Relaxed structures from a DFT study of Ar at the Σ17 (530)[001] symmetric tilt grain boundary in bcc Mo

They can include metastable forms and reference structures, such as a clean host or a free molecule. Learned potentials proposed many of the starting structures, and made any amorphous part.

A slab (ArMo143), relaxed in r2SCAN with the first 24 atoms held:
144
Lattice="9.4523 0 0 4.7262 9.186 0 0 0 38.2" pbc="T T F"
Mo 6.023 6.921 17.161
Mo 9.173 6.921 17.161
Mo 12.324 6.921 17.161
Mo 4.504 4.785 17.497
Mo 7.655 4.785 17.497
Mo 10.805 4.785 17.497
Mo 2.467 2.535 18.453
Mo 5.617 2.535 18.453
Mo 8.768 2.535 18.453
Mo 0.922 0.34 18.576
Mo 4.073 0.34 18.576
Mo 7.224 0.34 18.576
Mo 3.309 4.919 19.626
Mo 6.46 4.919 19.626
Mo 9.611 4.919 19.626
Mo 4.865 7.111 19.786
Mo 8.016 7.111 19.786
Mo 11.166 7.111 19.786
Mo 2.136 0.156 20.697
Mo 5.287 0.156 20.697
Mo 8.438 0.156 20.697
Mo 3.657 2.296 21.05
Mo 6.808 2.296 21.05
Mo 9.958 2.296 21.05
Mo 4.354 4.058 6.492
Mo 7.504 4.058 6.492
Mo 10.655 4.058 6.492
Mo 2.773 2.1 6.912
Mo 5.924 2.1 6.913
Mo 9.075 2.1 6.912
Mo 5.922 9.107 7.471
Mo 9.073 9.107 7.471
Mo 12.224 9.107 7.471
Mo 4.345 6.978 7.934
Mo 7.496 6.978 7.934
Mo 10.647 6.979 7.934
Mo 2.772 4.778 8.416
Mo 5.923 4.778 8.416
Mo 9.074 4.778 8.416
Mo 4.349 2.585 9.036
Mo 7.499 2.585 9.036
Mo 10.65 2.585 9.036
Mo 2.77 0.433 9.54
Mo 5.921 0.432 9.54
Mo 9.071 0.432 9.54
Mo 5.922 7.447 10.055
Mo 9.073 7.447 10.055
Mo 12.224 7.447 10.055
Mo 4.35 5.301 10.603
Mo 7.501 5.301 10.603
Mo 10.652 5.301 10.603
Mo 2.771 3.144 11.171
Mo 5.921 3.144 11.171
Mo 9.072 3.144 11.171
Mo 1.195 0.974 11.714
Mo 4.346 0.974 11.714
Mo 7.497 0.974 11.714
Mo 4.346 8.009 12.229
Mo 7.497 8.009 12.229
Mo 10.647 8.009 12.229
Mo 5.926 5.856 12.777
Mo 9.076 5.856 12.777
Mo 12.227 5.856 12.777
Mo 4.348 3.685 13.319
Mo 7.499 3.685 13.319
Mo 10.65 3.685 13.319
Mo 2.766 1.529 13.872
Mo 5.916 1.529 13.871
Mo 9.067 1.529 13.872
Mo 5.919 8.548 14.403
Mo 9.07 8.548 14.402
Mo 12.22 8.548 14.402
Mo 4.373 6.406 14.927
Mo 7.524 6.406 14.927
Mo 10.674 6.406 14.927
Mo 2.801 4.208 15.453
Mo 5.952 4.208 15.452
Mo 9.103 4.208 15.453
Mo 1.131 2.083 16.062
Mo 4.282 2.083 16.061
Mo 7.433 2.083 16.062
Mo 7.426 9.075 16.515
Mo 10.576 9.075 16.515
Mo 13.727 9.075 16.515
Mo 5.072 4.442 21.678
Mo 8.223 4.441 21.679
Mo 11.374 4.442 21.679
Mo 9.804 6.641 22.146
Mo 3.502 6.64 22.151
Mo 6.654 6.641 22.152
Mo 5.163 8.763 22.741
Mo 8.314 8.767 22.747
Mo 11.466 8.769 22.747
Mo 2.01 1.773 23.277
Mo 5.162 1.774 23.279
Mo 8.316 1.774 23.28
Mo 3.56 3.915 23.799
Mo 6.713 3.916 23.8
Mo 9.863 3.922 23.798
Mo 5.132 6.083 24.328
Mo 8.284 6.084 24.331
Mo 11.434 6.085 24.332
Mo 6.714 8.245 24.891
Mo 9.865 8.238 24.881
Mo 13.016 8.243 24.889
Mo 3.568 1.222 25.434
Mo 6.716 1.223 25.434
Mo 9.867 1.228 25.418
Mo 1.988 3.373 25.968
Mo 5.137 3.379 25.972
Mo 8.288 3.375 25.972
Mo 3.563 5.527 26.483
Mo 6.711 5.528 26.483
Mo 9.863 5.534 26.499
Mo 5.136 7.705 27.032
Mo 8.293 7.696 27.035
Mo 11.432 7.699 27.039
Mo 1.996 0.673 27.603
Mo 5.141 0.662 27.59
Mo 8.284 0.668 27.6
Mo 9.863 2.815 28.144
Mo 3.567 2.823 28.153
Mo 6.708 2.822 28.154
Mo 8.289 4.987 28.649
Mo 11.434 4.984 28.648
Mo 5.135 4.99 28.66
Mo 6.716 7.135 29.166
Mo 13.015 7.136 29.164
Mo 9.865 7.181 29.21
Mo 0.41 0.142 29.812
Mo 3.565 0.15 29.769
Mo 6.713 0.149 29.784
Mo 5.135 2.314 30.226
Mo 1.977 2.383 30.269
Mo 8.305 2.384 30.258
Mo 9.859 4.462 30.749
Mo 3.56 4.502 30.753
Mo 6.716 4.507 30.753
Mo 8.247 6.612 31.204
Mo 11.484 6.615 31.199
Mo 5.134 6.663 31.257
Mo 12.986 8.64 31.699
Mo 6.731 8.655 31.668
Ar 7.821 0.6 34.264
